cubic perovskite potassium trifluoromagnesate [Pm-3m, No. 221], biaxially strained by -1% in the (110) plane by RPBE => avg. in-plane stress (+ = tension) -1.269 GPa
monoclinic ordered Sn0.5Ge0.5O2 [P2_1/c, No. 14], +1.5% biaxial strain parallel to (100), zero out-of-plane strain by PBE => avg. in-plane stress (+ = tension) 5.364 GPa
FeGa3 [P42/mnm], +3% biaxial strain in the (001) plane, other dimensions held by PBE => avg. in-plane stress (+ = tension) 6.489 GPa
tetragonal ordered Hf0.5Ti0.5O2 [P4/nbm, No. 125], biaxially strained by -1.6% in the (001) plane by PBEsol => avg. in-plane stress (+ = tension) -7.763 GPa
rhombohedral ordered Ge1.5Si1.5N4 [R3, No. 146], biaxially strained by -1.2% in the (0001) plane by PBE => avg. in-plane stress (+ = tension) -6.315 GPa
AgZn3 [P-6m2], +3.6% biaxial strain in the (0001) plane by PBE+D4 => avg. in-plane stress (+ = tension) 4.508 GPa
hexagonal Zn3TlPAs2 [P-6m2, No. 187], biaxially strained by -1% in the (0001) plane by PBEsol (remark: doubtful) => avg. in-plane stress (+ = tension) -1.448 GPa
alpha-NiS [P63/mmc], +2% biaxial strain in the (0001) plane, other dimensions held by LDA (remark: doubtful) => avg. in-plane stress (+ = tension) 7.133 GPa
cubic red copper oxide [Pn-3m, No. 224], biaxially strained by -1.2% in the (001) plane by PBEsol (remark: doubtful) => avg. in-plane stress (+ = tension) -0.098 GPa
AuNiPdSn [P3m1], -3% biaxial strain in the (11-20) plane by PBEsol => avg. in-plane stress (+ = tension) -3.499 GPa
KNaMg2As2 [P4mm], +1.5% biaxial strain in the (100) plane by PBEsol => avg. in-plane stress (+ = tension) 1.007 GPa
monoclinic Cu4O2SeS [P2, No. 3], biaxially strained by -2.25% in the (001) plane by PBEsol (remark: doubtful) => avg. in-plane stress (+ = tension) -2.471 GPa
orthorhombic AuSn8Sb [C222, No. 21], +4.5% biaxial strain parallel to (100), zero out-of-plane strain by PBE => avg. in-plane stress (+ = tension) 3.361 GPa
orthorhombic ordered Mg0.2Cd0.8Te [Imm2, No. 44], biaxially strained by +2.4% in the (010) plane by PBE => avg. in-plane stress (+ = tension) 1.398 GPa
monoclinic Sn2Ge2SeSTe2 [Pm, No. 6], biaxially strained by +1.5% in the (001) plane by LDA => avg. in-plane stress (+ = tension) 0.847 GPa
Ag6Cu6Sn3Sb [Pmm2], -4.5% biaxial strain in the (001) plane by PBEsol => avg. in-plane stress (+ = tension) -5.101 GPa
rhombohedral ordered In0.75Al0.25N [R3m, No. 160], -3% biaxial strain parallel to (10-10), zero out-of-plane strain by PBEsol => avg. in-plane stress (+ = tension) -12.05 GPa
BaCaSn2O6 [P4/mmm], -2.4% biaxial strain in the (001) plane by LDA => avg. in-plane stress (+ = tension) -10.24 GPa
monoclinic magnesium metasilicate [C2/m, No. 12], biaxially strained by -3% in the (100) plane by LDA => avg. in-plane stress (+ = tension) -12.08 GPa
rhombohedral RuNi [R-3m, No. 166], +1.6% biaxial strain parallel to (0001), zero out-of-plane strain by LDA (remark: doubtful) => avg. in-plane stress (+ = tension) 11.08 GPa
hexagonal MoW2N3 [P-62c, No. 190], biaxially strained by +1% in the (11-20) plane by PBEsol => avg. in-plane stress (+ = tension) 7.687 GPa
monoclinic Pd2Ni2AuIn5 [Pm, No. 6], biaxially strained by +2% in the (001) plane by PBEsol => avg. in-plane stress (+ = tension) 2.954 GPa
tetragonal Ba2ZrPbO6 [P4/mmm, No. 123], biaxially strained by +3% in the (001) plane by PBE => avg. in-plane stress (+ = tension) 6.993 GPa
orthorhombic In3Sb [Pmm2, No. 25], -3.6% biaxial strain parallel to (100), zero out-of-plane strain by PBEsol => avg. in-plane stress (+ = tension) -4.584 GPa